formula; symmetry; functional; result; expt.
cubic Ni₂PdSe₄; Fd-3m, #227; r²SCAN; "magnetisation μ0M 0.038 T; spin polarization of the density of states at the Fermi level 33 %"; -
tetragonal TaMn₃Ni₁₂; P4/mmm, #123; r²SCAN; "magnetisation μ0M 1.05 T; spin polarization of the density of states at the Fermi level -9 %"; -
monoclinic Cr₅O₈; C2/m, #12; r²SCAN+U; "magnetisation μ0M 0.73 T; spin polarization of the density of states at the Fermi level 100 %"; -
Ba4SbTe2; I41/amd; r²SCAN+rVV10; "magnetisation μ0M 0.035 T; spin polarization of the density of states at the Fermi level 45 %"; -
cubic Ba₂PtInO₆; Fm-3m, #225; r²SCAN; "magnetisation μ0M 0.083 T; spin polarization of the density of states at the Fermi level -96 %"; -
tetragonal K₄AcPu₃O₁₂; I4/mmm, #139; r²SCAN; magnetisation μ0M 0.18 T; -
monoclinic Sc₆SnSe₃; P2₁/m, #11; r²SCAN; "magnetisation μ0M 0.024 T; spin polarization of the density of states at the Fermi level 2 %"; -
tetragonal Fr₂KNiF₆; I4/mmm, #139; r²SCAN+U; magnetisation μ0M 0.063 T; -
trigonal EuMgCdP₂; P3m1, #156; r²SCAN; "magnetisation μ0M 0.72 T; spin polarization of the density of states at the Fermi level 100 %"; -
V5O12; P1; r²SCAN+U; magnetisation μ0M 0.062 T; -
triclinic MgV₄O₁₀·4H₂O; P-1, #2; r²SCAN+U; magnetisation μ0M 0.080 T; -
monoclinic Co(AsF₃)₂(AsF₆)₂; P2₁/c, #14; r²SCAN+U+rVV10; magnetisation μ0M 0.11 T; -
tetragonal Zr₄Zn₃; I4/mmm, #139; r²SCAN; "magnetisation μ0M 0.049 T; spin polarization of the density of states at the Fermi level 18 %"; -
orthorhombic LaY₂Ru; Cmcm, #63; r²SCAN; "magnetisation μ0M 0.035 T; spin polarization of the density of states at the Fermi level -15 %"; -
orthorhombic Fe₃Ni₂Rh; Cmmm, #65; r²SCAN; "magnetisation μ0M 1.79 T; spin polarization of the density of states at the Fermi level -59 %"; -
NiFe2O4; P4122; r²SCAN+U; magnetisation μ0M 0.32 T; NiFe2O4 (Fd-3m): saturation magnetisation 0.335 T